gaseous Ru(OH)BrF4
functional: ωB97M-V//ωB97X-D3(BJ)
remark: spin-contaminated
ground-state spin multiplicity: 3

amorphous indium gallium oxide with an atomic In:Ga ratio of 1:5, H atom (neighbours Ga at 1.83 Å (which has 3 O), In at 1.86 Å (5 O), Ga at 2.11 Å (4 O); nearest O at 2.48 and 2.52 Å) at an O vacancy holding one H (charge -1; as H on metal; the missing O was bonded to 1 In and 2 Ga; nearest metals Ga at 1.3 Å, Ga at 1.8 Å, In at 2.4 Å, Ga at 3.1 Å and Ga at 3.6 Å)
functional: HSE06 on r2SCAN geometries
remark: such values missed their lab check, which had only other elements; a learned potential made the glass; the structure isn't a minimum in HSE06; it may ionize in a larger cell; metals trap two of the electrons, and in HSE06 such forms are almost never as stable as charge +1
quadrupole coupling C_Q of ²H: -0.045 MHz
field-gradient asymmetry η: 0.38

Ga3AlP4 (P-43m, cubic), antimony incorporated on the gallium sublattice, chemically ordered alloy
functional: r2SCAN with HSE06 band edges
zero phonon line (electron capture at charge +2): 1.28 eV
relaxation energy (electron capture at charge +2): 0.24 eV
mean phonon energy (electron capture at charge +2): 39 meV
lower bound on the Huang Rhys factor (electron capture at charge +2): 6.1
classical barrier to nonradiative capture (electron capture at charge +2): 1.16 eV
emission width at 300 K (electron capture at charge +2): 0.28 eV

hydroxylated α-cristobalite SiO2(101) (single silanols, 4.9 OH/nm²), band of the bend of CH bonded to two C and Hf (mixed with the C-C stretch of CH bonded to two C and Hf; the highest in wavenumber of 5 such; 2 modes per cell) at the reacting site before the step O-Hf(C5H5)(OH)2* + H2O → O-Hf(OH)3* + CpH (earlier: HfCp(NMe2)3 binds at O-H and loses NMe2 as HNMe2, then H2O replaces the grafted group's NMe2 with OH, releasing HNMe2 (twice)), 1.6 nm² per periodic cell
functional: GGA-PBEsol
remark: not checked against measurements; rough, from few k-points
infrared intensity (per cell, summed over both in-plane directions): 3.9 km/mol

amorphous In-Ga-Zn-O (In:Ga:Zn = 2:1:2), O atom (bonded to 2 In and 2 Zn; to 2 In and 1 Zn without the defect; 3.46 Å from the defect) at an O vacancy (charge +2; the missing O was bonded to 1 In, 1 Ga and 1 Zn; nearest metals Ga at 1.9 Å, Zn at 2.0 Å, In at 2.6 Å, Ga at 3.3 Å and Ga at 3.3 Å)
functional: LAK on r2SCAN geometries
remark: such values missed their lab check; a learned potential made the glass; includes a lasting rearrangement of the glass
quadrupole coupling C_Q of ¹⁷O: -1.71 MHz

fivefold site on the (100) surface of ScF3, reaction Sc(OH)2* + F* → Sc vacancy + ScF(OH)2(g) at a top Sc atom (originally bonded to 5 F), 1.62 nm² slab cell
functional: RPBE//r2SCAN+rVV10
remark: not checked against measurements; includes a rearrangement of the surface; the vacancy's form may be peculiar to r2SCAN+rVV10
desorption energy of the etch product: 4.60 eV

4H-SiC, lead incorporated on the silicon sublattice, 4H structure, h site of the Si sublattice, charge-neutral defect
functional: PBEsol (partly with r2SCAN force constants) + T-matrix
remark: not checked against measurements; from a small supercell, whose images affect the defect strongly
lowest resonant phonon-scattering frequency (sharp or broad, from the scattering phase shifts): 3.3 THz

amorphous gallium zinc oxide with an atomic Ga:Zn ratio of 5:1, O atom (neighbours Ga at 1.81 Å (which has 4 O), Zn at 1.95 Å (5 O), Zn at 2.06 Å (4 O); 2.44 Å from the defect) at an O vacancy with one H 2.9 Å away (charge -1; as H on metal; the missing O was bonded to 3 Ga; the metals nearest to the vacant site are Ga at 1.6 Å, Ga at 1.6 Å, Ga at 2.1 Å, Ga at 3.4 Å and Ga at 3.4 Å)
functional: HSE06 on r2SCAN geometries
remark: such values missed their lab check; a learned potential made the glass; metals trap two of the electrons
quadrupole coupling C_Q of ¹⁷O: 4.52 MHz
field-gradient asymmetry η: 0.69

a free-standing (101) film of 7 cation layers cut from polar orthorhombic (Pca21) ZrO2, polar axis c, bare
functional: r2SCAN+rVV10
remark: not checked against measurements; it may have no barrier to the lower form; only metastable
vacuum level at the polarization's positive face minus that at its negative face: -1.80 eV

bare Rh(111), reaction MoOCl4 → MoOCl3* + Cl* (dissociative adsorption), 0.99 nm² cell
functional: rev-vdW-DF2//r2SCAN+rVV10
remark: not checked against measurements; its electronic state is in doubt; r2SCAN+rVV10's magnetism here may be an artefact
adsorption energy before reaction (negative if bound): -3.28 eV
reaction energy (from the separated reactants to the product): -3.80 eV
reaction energy (from the separated reactants to the product, at the best site found): -3.98 eV

bilayer of GaSe-type Ga2SSe (S-Ga-Ga-Se from the bottom) on HfS2 in AbC CaaC stacking, stacking sequence read from the bottom up, capital letters denote anions, lattice-matched by strain
functional: optB86b-vdW
remark: not checked against measurements; sensitive to the choice of valence shells
energy relative to AbC AbbA stacking: 73.60 meV per unit cell
interlayer spacing between the facing atomic planes: 3.606 Å

baddeleyite-type HfO2, fluorine incorporated on the oxygen sublattice complexed with yttrium incorporated on the hafnium sublattice, charge +1, spin 1/2, on the O site with 3 Hf at a mean 2.08 Å, about C1 symmetry, nucleus: Hf with 7 O at 2.04 to 2.25 Å, 3.49 Å from the atom with the most spin
functional: PBEsol on HSE06 geometries
net spin on the atom (in its Voronoi cell): -0.004 electrons

amorphous gallium zinc oxide with an atomic Ga:Zn ratio of 2:1, O atom (bonded to 3 Ga; 3.00 Å from the defect) at an O vacancy (charge 0; the missing O was bonded to 2 Ga and 1 Zn; nearest metals Ga at 1.4 Å, Ga at 1.6 Å, Zn at 2.4 Å, Ga at 3.1 Å and Ga at 3.3 Å)
functional: r²SCAN
remark: not checked against measurements; a learned potential made the glass; with the core hole its sign may differ
initial-state O 1s binding-energy shift (relative to its element's mean in the defect-free film): 0.34 eV
initial-state O 1s binding-energy shift (relative to the same atom without the defect): -0.16 eV

gaseous Fe(C2Me2)(CO)4, name: (2-butyne)tetracarbonyliron
functional: B2GP-PLYP-D3(BJ)//ωB97X-D3(BJ)
remark: not checked against measurements; spin-contaminated
anion vertical detachment energy (the anion is in loosely held pieces): 2.49 eV

an O vacancy with added NH near the interface of amorphous SiO2 on amorphous InGaZnO4, 2.2 Å into the amorphous InGaZnO4 from interface 1
functional: HISS
remark: one site in one model; the passivant doesn't stay bonded at the defect; a nearby site is lower; a lower state of another sort isn't counted; includes a wider rearrangement of the stack; an unsure charge correction; the same calculation in HSE06 missed its lab check
transition level above valence band of amorphous InGaZnO4 (+6/+5): 1.74 eV

Ta on Ru's site in amorphous Ru46W28N26, mean over sites
functional: RPBE on r2SCAN geometries
remark: not checked against measurements; a learned potential made the glass; only 2 sites gave a value; sites were chosen for an easy hop of the host's atom
barrier to hop into a neighbouring Ru vacancy: 0.80 eV

Ir (Fm-3m, cubic), cleavage fracture on a (111) plane decorated with Pt_Ir substitutional defects, Pt coverage 3.91 atoms nm⁻² or 1 per 4 primitive 1×1 cells, no net cell charge, cleavage through a 2.22 Å interlayer gap
functional: r²SCAN
rigid separation energy (rigidly separated, far apart): 4.773 J/m²

the reaction CH2OH* → CH2* + OH* on Al-terminated NiAl(100)
functional: rev-vdW-DF2
remark: this method missed its lab check
activation barrier from the adsorbed reactant: 0.52 eV

bixbyite In2O3 (Ia-3, cubic), nitrogen incorporated on the oxygen sublattice complexed with a vacant indium site, net charge +1, electron spin 1/2, host In site with 6 bonds to O averaging 2.19 Å, symmetry close to C1
functional: DD-PBE0 on HSE06 geometries
remark: this charge is never the stable one
net spin on all the In atoms: 0.03 electrons
net spin on all the N atoms: 0.71 electrons
net spin on all the O atoms: 0.27 electrons

bare, unpassivated (111) Cu2O, surface O atom (bonded to 3 Cu, and to Hf of the adsorbate; 0.1 Å above the adsorbate-free surface's top heavy atom) beside intact adsorbed HfCp(NMe2)3, surface coverage 0.81 nm⁻²
functional: HSE06 ΔSCF on r2SCAN+rVV10 geometries
remark: its lab check passed, but had no case like this; another termination may be more stable; the surface is metastable, as it has a lower form; partly dissociated, with a bond stretched by over 18%
core-level O 1s binding energy (from the vacuum level of the adsorbate-free surface, calibrated to one measured line): 536.07 eV
core-level O 1s binding-energy shift (relative to the substrate's own line): 0.39 eV

bare, unpassivated (100) MgO, Cl atom (in Cl3Si; bonded to Si, and to Mg of the surface; Cl-Si 2.07 Å, Cl-surface Mg 2.68 Å) of the adsorbed product of the step Si2Cl6 → SiCl3* + SiCl3* (SiCl3 = trichlorosilyl), surface coverage 0.71 nm⁻²
functional: HSE06 ΔSCF on r2SCAN+rVV10 geometries
remark: its lab check passed, but had no case like this; the product may have lower forms
core-level Cl 2p3/2 binding energy (from the vacuum level of the adsorbate-free surface, calibrated to one measured line): 204.92 eV

Mg_4/1T-PtSe2 (monolayer), lowest-energy structure found, unreacted with the surface
functional: rev-vdW-DF2
remark: the same calculation in r2SCAN+rVV10 missed its lab check; rests on an intact structure that is metastable against reacting with the surface; the flat form isn't level
binding energy per atom against isolated adatoms (positive if bound): 0.09 eV
energy to detach one atom as an isolated adatom: 0.24 eV
energy per atom relative to the bulk metal: 0.47 eV
binding energy per atom against free atoms (positive if bound): 0.90 eV
energy to split into adsorbed clusters of 2 and 2 atoms: 0.46 eV

one C atom on free-standing graphene with a Stone-Wales defect, at its most stable site
functional: r2SCAN+rVV10
remark: bonds of the sheet break open; new bonds form within the sheet
distance from the sheet's mid-plane: 0.09 Å
Bader charge of C: -0.02 e
magnetic moment in the PAW sphere of C: 0.01 μB
shortest distance from the guest C to the sheet's C: 1.40 Å
largest displacement of an atom of the sheet: 1.87 Å
net spin moment: 0.00 μB

AlSb (F-43m, cubic), interstitial Zn at the core of the 30° Shockley partial dislocation with Sb core atoms, Burgers vector 1/6⟨112⟩, line along ⟨110⟩, glide plane (111), core structure: glide set, with its core atoms paired along the line, one defect per 17.5 Å of line
functional: dielectric-dependent r2SCAN hybrid on r2SCAN geometries
remark: the same calculation in r2SCAN missed its lab check in Si
binding energy to the dislocation (positive if they attract, charge 0): 1.54 eV